First-principles data

Crystal & Space group & System & Functional & Remark & Result \\
\hline
HfO2 & Pca21 & Ti on Hf's site next to interstitial O, charge -1, spin 1/2, about C1 symmetry, nucleus: O with 1 Ti at 1.92 Å, 1 O at 2.02 Å and 2 Hf at 2.08 to 2.39 Å, part of the defect, 2.02 Å from the atom with the most spin & DFT-HSE06 & this charge is never the stable one; the electron may be partly the host's own & a_iso(¹⁷O) -81.3 MHz; uniaxial hyperfine constant b of the oxygen-17 nucleus (A∥ = a + 2b) -62.4 MHz; C_Q(¹⁷O) -5.56 MHz; electric field gradient asymmetry parameter 0.81; atomic spin population (Voronoi partitioning) 0.380 electrons; site-projected net spin of s character (PAW sphere) 0.012 electrons \\
loss of one H atom from adsorbed HCOOH to the Mo(110) surface, leaving COOH* and H*, at a N(CH₃)₂ precoverage of 2.7 per nm² & - & slab area 1.12 × 10⁻¹⁴ cm² per cell & rev-vdW-DF2 & - & r(C···H) of the scissile bond in the transition structure 1.43 Å; magnitude of the TS imaginary frequency with the slab atoms held fixed 548 1/cm; q_ads(TS), net Bader charge -1.02 e; zero-point energy correction to the forward activation energy -0.13 eV \\
amorphous mixed oxide of indium, gallium and zinc in the atomic proportions 3:1:1 & - & O atom (bonded to 1 In and 2 Ga; 3.82 Å from the defect) at interstitial H (charge -1; as a hydroxyl; nearest metals Ga at 2.5 Å, In at 2.7 Å, Ga at 2.7 Å, In at 2.9 Å and Ga at 3.1 Å) & LAK on r2SCAN geometries & such values missed their lab check; a learned potential made the glass; it may ionize in a larger cell; metals trap two of the electrons, and in HSE06 such forms are almost never as stable as charge +1; includes a lasting rearrangement of the glass & ¹⁷O quadrupole coupling constant (C_Q) 4.18 MHz \\
gaseous Sn(OH)(dmap) & - & name: (1-dimethylamino-2-propoxo)(hydroxo)tin & binary-encounter-Bethe (BEB) theory on Hartree-Fock orbitals with an ωB97M-V threshold & this method missed its lab check & total electron ionization (EI) cross-section maximum 21.6 Å² \\
clean (110) surface of tungsten & - & C atom (bonded to H and 2 C, and to 3 W of the surface) of intact adsorbed ZrCp(NMe2)3, coverage 0.88 × 10¹⁴ cm⁻² & r2SCAN ΔSCF on r2SCAN+rVV10 geometries & not checked against measurements; partly dissociated, with a bond stretched by over 18% & core-level C 1s binding-energy shift (relative to C bonded to H, 2 C and Zr in gaseous ZrCp(NMe2)3, after adding the adsorbate-free surface's work function) -0.23 eV; initial-state part of the C 1s shift (relative to C bonded to H, 2 C and Zr in gaseous ZrCp(NMe2)3, after adding the adsorbate-free surface's work function) 2.44 eV; final-state (screening) part of the C 1s shift (relative to C bonded to H, 2 C and Zr in gaseous ZrCp(NMe2)3, after adding the adsorbate-free surface's work function) -2.67 eV \\
bcc niobium metal & - & gold–vacancy complex (AuNb–VNb), ground-state configuration along the migration path & DFT-PBEsol & this method missed its lab check & trace of the relaxation volume tensor -9.0 Å^3 \\
O_2Ge≡Si• near the interface of SiO₂ on Ge(001) & - & 1.1 Å into the amorphous SiO2 from interface 2, total charge 0, reaction: Si• + H2 → Si-H + H & RPBE & one path at one site in one model; the bonds that change differ from those named; the released atom ends up bonded, not free; an end point may not be fully relaxed; the same calculation in HSE06 missed its lab check & reverse barrier 1.42 eV \\
wurtzite GaN & P63mc & In on Ga's site next to Mn on Ga's site, charge +2, spin 1, about C1 symmetry, nucleus: Ga with 4 N at 1.92 to 2.04 Å, 3.19 Å from the atom with the most spin & PBEsol on HSE06 geometries & the isotropic part lacks core polarization & isotropic hyperfine parameter a(⁶⁹Ga) 25.4 MHz; dipolar hyperfine coupling T(⁶⁹Ga) (A∥ = A_iso + 2T) 2.32 MHz \\
polar orthorhombic (Pca21) Hf0.5Zr0.5O2 with Ga on 12.5% of the cation sites and compensating vacancies on 3.12% of the O sites & - & (001) film at 0% biaxial strain, one quasi-random Hf14Zr14Ga4O62 cell, lowest unconstrained path found for polarization reversal in 32 formula units & r2SCAN+rVV10 & - & volume per cation at the transition state 33.24 Å^3; calculated bandgap (at the transition state) 4.17 eV \\
fluorinated monoclinic ZrO2(-111), with 18.0 F per nm² & - & ligand transfer F* + AlH(CH3)2 → H* + AlF(CH3)2, which hands H to a top Zr atom (originally bonded to 5 F and 3 O), 1.33 nm² cell & r2SCAN+rVV10 & not checked against measurements; the starting site has a lower form; the surface is metastable, as it has a lower form & E_ads before reaction (negative = bound) -1.73 eV; ΔE from separated reactants to adsorbed products, prior to desorption -1.17 eV; overall reaction energy for the lowest-energy surface structure found, separated reactants to separated products -0.02 eV \\
Si→B substitution at the coincident-site-lattice interface of C54 TiSi₂(001) and body-centered cubic Ta(110) & - & 1 solute atom per 1.18 nm², 6:15 surface cell match, 10.7° rotation, Ta strained by 1.6% and 0.2%, a < b < c setting & DFT-r2SCAN & not checked against measurements; an idealized interface, with no sites tried inside the Ta; may depend strongly on the coverage; the conductor would break within itself first & free surface segregation energy, bulk TiSi₂ substitutional site → TiSi₂ fracture surface (negative when surface-bound) -2.09 eV \\
In-Ga-O in the amorphous phase (In:Ga at. ratio 1:2) & - & O atom (bonded to 2 Ga; to 3 Ga without the defect; 2.69 Å from the defect) at an O vacancy holding two H (charge 0; as two H on metals; the missing O was bonded to 3 Ga; nearest metals Ga at 1.9 Å, Ga at 2.3 Å, Ga at 2.7 Å, Ga at 3.0 Å and Ga at 3.3 Å) & DFT-r2SCAN & such values missed their lab check; a learned potential made the glass; includes a lasting rearrangement of the glass; the sign means little, as η is near 1 & ¹⁷O quadrupole coupling constant (C_Q) 4.13 MHz; quadrupolar asymmetry parameter η_Q 0.97 \\
CO dissociation (CO* → C* + O*) on Rh(211) with atomic carbon preadsorbed at 5.6 nm⁻² & - & slab area 1.07 × 10⁻¹⁴ cm² per cell & harmonic transition-state theory on optB88-vdW//rev-vdW-DF2 & the same calculation in rev-vdW-DF2 missed its lab check on clean surfaces' barriers; the surface itself rearranges; the layer has a lower arrangement that the search missed; the layer rearranges into a lower form than its reference & log10 of the forward rate constant in s⁻¹ at 200 °C -17.2; log10 of the forward rate constant in s⁻¹ at 300 °C -12.2; log10 of the forward rate constant in s⁻¹ at 400 °C -8.6; log10 of the backward rate constant in site⁻¹ s⁻¹ at 300 °C and unit coverages 0.7 \\
amorphous InGaZnO₄ with an O vacancy, quenched at a rate of 270 K/ps & - & 168-atom cell, configuration 8 & HISS + transition-state theory with r2SCAN prefactors & a learned potential made the glass; not checked against measurements; corrected for the glass's own relaxation & defect diffusivity at 100 °C in charge state +2, as log10(D in cm²/s) -17.9; defect diffusivity at 200 °C in charge state +2, as log10(D in cm²/s) -14.5; defect diffusivity at 300 °C in charge state +2, as log10(D in cm²/s) -12.2; defect diffusivity at 400 °C in charge state +2, as log10(D in cm²/s) -10.7 \\
In-Ga-O in the amorphous phase (In:Ga at. ratio 1:1) & - & Ga atom (bonded to 4 O; 3.87 Å from the defect) at an O vacancy holding one H (charge +1; as H on metal; the missing O was bonded to 2 In and 2 Ga; nearest metals Ga at 2.1 Å, In at 2.2 Å, Ga at 2.4 Å, In at 2.9 Å and In at 3.4 Å) & DFT-r2SCAN & such values missed their lab check; a learned potential made the glass; the structure isn't a minimum in HSE06; the sign means little, as η is near 1 & ⁷¹Ga QCC (C_Q) -19.8 MHz; quadrupolar asymmetry parameter η_Q 0.94 \\
diamond (carbon) & - & germanium–vacancy complex (GeC–VC), charge -1, spin 1/2, about C2h symmetry, nucleus: C with 4 C at 1.52 to 1.56 Å, 1.52 Å from the atom with the most spin, mean of 4 alike & DFT-HSE06 & - & ¹³C hyperfine tensor eigenvalue with the smallest absolute value -4.30 MHz; ¹³C hyperfine principal value A_2 (intermediate in magnitude) -8.54 MHz; largest-magnitude principal component of the carbon-13 HFC tensor -9.40 MHz; core polarisation term of the ¹³C isotropic HFCC -0.81 MHz \\